According to GGA-PBEsol, RhCu5Al6 (space group No. 65) has a lowest ω_opt(Γ) (< 0 if imaginary) of 27.06 cm^-1.
According to GGA-PBEsol, V7W2Mo2 (space group No. 12) has a lowest ω_opt(Γ) (< 0 if imaginary) of 130.3 cm^-1.